Simulation summary

| crystal | functional | remark | total dielectric constant (electronic + ionic) |
|---|---|---|---|
| B₀.₅₉P₀.₂₃Al₀.₁₈O₁.₇₃ glass | DFT (r2SCAN) | a learned potential made the glass | 4.20 |
| HfYOxNy glass (Hf:Y = 54:46, O:N = 83:17) | DFT (r2SCAN) | a learned potential made the glass | 21.4 |
| AlMgOxNy glass (Al:Mg = 91:9, O:N = 84:16) | DFT (r2SCAN) | a learned potential made the glass | 8.36 |
| amorphous As33Ge29Se38 | DFT (r2SCAN) | a learned potential made the glass | 16.4 |
| BSiOxNy glass (B:Si = 56:44, O:N = 94:6) | DFT (r2SCAN) | a learned potential made the glass | 3.87 |
| Si₀.₆₃Y₀.₃₇O₁.₈₁₅ glass | DFT (r2SCAN) | a learned potential made the glass | 8.43 |
| amorphous Si76B13Y11 oxide | DFT (r2SCAN) | a learned potential made the glass | 5.07 |
| La₀.₃₁Hf₀.₂₈Al₀.₂₇Ti₀.₁₄O₁.₇₁ glass | DFT (r2SCAN) | a learned potential made the glass | 17.8 |
| HfOxNy glass (O:N = 51:49) | DFT (r2SCAN) | a learned potential made the glass | 28.5 |
| Ti₀.₅Si₀.₃Hf₀.₁₃Al₀.₀₇O₁.₉₆₅ glass | DFT (r2SCAN) | a learned potential made the glass | 13.9 |
| AlSiLuOxNy glass (Al:Si:Lu = 68:20:12, O:N = 63:37) | DFT (r2SCAN) | a learned potential made the glass | 10.0 |
| amorphous Ga62In38 oxide | DFT (r2SCAN) | a learned potential made the glass | 13.0 |
| Sn₀.₆₂Al₀.₂₅Ga₀.₀₈Zr₀.₀₅O₁.₈₃₅ glass | DFT (r2SCAN) | a learned potential made the glass | 14.2 |
| La₀.₃₉Hf₀.₃₇Al₀.₂₄O₁.₆₈₅ glass | DFT (r2SCAN) | a learned potential made the glass | 20.4 |
| Zr₀.₅₉Y₀.₃₅Ti₀.₀₆O₁.₈₂₅ glass | DFT (r2SCAN) | a learned potential made the glass | 21.6 |
| AlCaSiOxNy glass (Al:Ca:Si = 34:34:32, O:N = 69:31) | DFT (r2SCAN) | a learned potential made the glass | 9.37 |
| Ge₀.₃₂As₀.₁₃Se₀.₄₅S₀.₁ glass | DFT (r2SCAN) | a learned potential made the glass | 12.0 |
| C-H-Si-N glass (30 at.% H, 21 at.% Si and 14 at.% N, balance C, ρ = 2.013 g/cm³) | DFT (r2SCAN) | a learned potential made the glass | 7.18 |
| In₀.₅Hf₀.₂₆Zr₀.₂₄O₁.₇₅ glass | DFT (r2SCAN) | a learned potential made the glass | 19.7 |
| melt-quenched amorphous (Al<sub>2</sub>O<sub>3</sub>)<sub>0.55</sub>(SiO<sub>2</sub>)<sub>0.372</sub>(HfO<sub>2</sub>)<sub>0.078</sub> | DFT (r2SCAN) | a learned potential made the glass | 7.30 |
| AlZrHfOxNy glass (Al:Zr:Hf = 65:27:8, O:N = 55:45) | DFT (r2SCAN) | a learned potential made the glass | 14.0 |
| Si₀.₆₂Al₀.₂₈Mg₀.₁O₁.₇₆ glass | DFT (r2SCAN) | a learned potential made the glass | 5.71 |
| In₀.₇₃Ge₀.₂₇O₁.₆₃₅ glass | DFT (r2SCAN) | a learned potential made the glass | 13.6 |
| Ga₀.₁₇Ge₀.₁Te₀.₄₃S₀.₃ glass | DFT (r2SCAN) | a learned potential made the glass | 17.3 |
| SiMgOxNy glass (Si:Mg = 56:44, O:N = 57:43) | DFT (r2SCAN) | a learned potential made the glass | 8.72 |
| Hf₀.₆Ba₀.₄O₁.₆ glass | DFT (r2SCAN) | a learned potential made the glass | 16.3 |
| Ta₀.₇₂Si₀.₂₁Ti₀.₀₇O₂.₃₆ glass | DFT (r2SCAN) | a learned potential made the glass | 13.9 |
| Hf₀.₅₇La₀.₃₁Ba₀.₁₂O₁.₇₂₅ glass | DFT (r2SCAN) | a learned potential made the glass | 18.6 |
| amorphous Zn70In22Ge8 oxide | DFT (r2SCAN) | a learned potential made the glass | 13.5 |
| B-N-H glass (33 at.% N and 8 at.% H, balance B, ρ = 2.444 g/cm³) | DFT (r2SCAN) | a learned potential made the glass | 9.70 |
| In₀.₄₁Ga₀.₃₂Zn₀.₂₇O₁.₃₆ glass | DFT (r2SCAN) | a learned potential made the glass | 13.3 |